Compound; Space group; Theory; avg. NN distance at the Mo site (12 neighbors) [Å]
MoMnB8; P2/m; PBEsol; 2.249